Calculated properties

We ran ωB97M-V//ωB97X-D3(BJ) on the gas-phase bond fission of SnH<sub>3</sub>(SiH<sub>3</sub>) yielding SnH<sub>2</sub>(SiH<sub>3</sub>) + H (remark: not checked against measurements) and found that its bond dissociation energy at 0 K is 3.14 eV.
When SiH<sub>2</sub>OH* → SiH<sub>2</sub>* + OH* on Si-terminated tetragonal MoSi<sub>2</sub>(112) is calculated with rev-vdW-DF2, the length of the breaking O-Si bond in the transition state is 2.35 Å, the absolute value of the transition-state imaginary frequency, frozen slab is 113 cm⁻¹, the net adsorbate charge at the transition state from Bader analysis is -0.61 e and the ZPE correction to E<sub>a</sub>,fwd is -0.03 eV.
When the NH<sub>2</sub>⁻ + GeCl fragmentation channel in DEA to gaseous GeCl(NH<sub>2</sub>) is calculated with r2SCAN-D4//ωB97X-D3(BJ) (remark: not checked against measurements), the 0 K thermochemical threshold energy is 3.11 eV.
We ran HSE06 on r2SCAN geometries on a Ga atom (bonded to 4 O; 2.65 Å from the defect) at interstitial H (charge -1; as H on metal; nearest metals Zn at 1.8 Å, In at 1.9 Å, Ga at 2.6 Å, Zn at 2.7 Å and Ga at 3.4 Å) in low-density non-crystalline InGaZnO<sub>4</sub> (mass density 5.53 g/cm³) (remark: such values missed their lab check; a learned potential made the glass; usually not the lowest form at this charge) and found that its ⁷¹Ga quadrupolar coupling constant C_Q is -24.2 MHz.
We ran rev-vdW-DF2//PBE0-D3(BJ) on the gas-phase reaction AlH2(Me-amd) → AlH(Me-amd) + H (Me-amd: N,N'-dimethylacetamidinate) (remark: not checked against measurements) and found that its enthalpy of reaction at 298 K is 354.4 kJ/mol.
When polar orthorhombic ZrO<sub>2</sub> (space group Pca2_1) with compensating V_O on 3.12% of O sites and Al on 12.5% of cation sites, the dopants filling adjacent cation planes normal to the b axis in turn (cell and ions relaxed to zero stress, Zr<sub>28</sub>Al<sub>4</sub>O<sub>62</sub> cell, single-domain state, 1 along the long axis, 3 along P measured from the fluorite phase) is calculated with HSE06 (remark: not checked against measurements; the polar phase is strongly distorted), the elastic stiffness coefficient c44 (Voigt notation) is 59 GPa, the elastic stiffness coefficient c55 (Voigt notation) is 44 GPa and the elastic stiffness coefficient c66 (Voigt notation) is 78 GPa.
When the reaction SiHCl3(g) + H* → SiHCl2* + HCl(g) (exchange with a surface group; the two bonds swap partners) at a surface Ge atom next to Ge on Si(001)-(2×1):H (lateral cell area of 2.36 nm²) is calculated with RPBE//r2SCAN+rVV10 (remark: not checked against measurements), the barrier height referenced to the adsorbed state is 2.20 eV, the ΔE<sub>TS</sub> with reactants at infinite separation as reference is 2.45 eV, the reverse barrier from the adsorbed products is 1.30 eV and the maximum uphill energy along the full pathway through desorption, from any state to any later one is 2.45 eV.
When an O atom (bonded to 3 In; 2.83 Å from the defect) at an O vacancy (charge 0; the missing O was bonded to 3 In and 1 Zn; nearest metals In at 1.8 Å, Zn at 2.4 Å, In at 2.6 Å, In at 2.7 Å and In at 3.0 Å) in a-In-Zn-O (cation ratio In:Zn = 5:1) is calculated with HSE06 on r2SCAN geometries (remark: such values missed their lab check; a learned potential made the glass; it may ionize in a larger cell), the ¹⁷O quadrupolar coupling constant C_Q is 5.23 MHz.
We ran HISS on O-deficient site (V_O) with added H close to the a-Al<sub>2</sub>O<sub>3</sub>/a-InGaZnO<sub>4</sub> interface (z = 6.6 Å into amorphous InGaZnO<sub>4</sub>, with z = 0 at interface 2) (remark: one site in one model; a metastable level in HSE06; the passivant doesn't stay bonded at the defect; includes a wider rearrangement of the stack; the same calculation in HSE06 missed its lab check) and found that its Fermi level above the amorphous InGaZnO<sub>4</sub> VBM at which charge states +2 and +1 have equal formation energy is 2.09 eV.
When a C dangling bond (backed by three Si, a C adatom over a second-layer C) with added H near the interface of SiO2 on the polar faces of 4H-SiC (model 2) (0.4 Å into the a-SiO<sub>2</sub> from interface 1, (0001) Si face of 4H-SiC in contact with SiO<sub>2</sub>) is calculated with HSE06 (remark: one site in one model; a lower structure may be missing; the defect moves or rebonds away from this site; this method missed its lab check), the binding energy with respect to atomic H (positive = exothermic binding), q = +1 → +1 is 2.09 eV and the hydrogen binding energy referenced to the isolated atom (ε<sub>F</sub> = E<sub>VBM</sub> of 4H-SiC, positive if favorable) is 3.60 eV.
When SiCl<sub>2</sub>F<sub>2</sub>/t-WSi<sub>2</sub>(112) (Si-terminated) is calculated with detailed balance with unit sticking on optB88-vdW//rev-vdW-DF2 (remark: the same calculation in rev-vdW-DF2 missed its lab check on binding energies), the log10 of the rate constant for desorption in s⁻¹ at 200 °C is 12.2, the log10 of the rate constant for desorption in s⁻¹ at 300 °C is 12.7 and the log10 of the rate constant for desorption in s⁻¹ at 400 °C is 13.1.
We ran optB88-vdW//rev-vdW-DF2 on AlBr<sub>2</sub> adsorbed on the Al/Sc termination of Al<sub>3</sub>Sc(111) (remark: the same calculation in rev-vdW-DF2 missed its lab check) and found that its formation energy relative to Al(s), HBr(g) and H<sub>2</sub>(g) is -3.60 eV.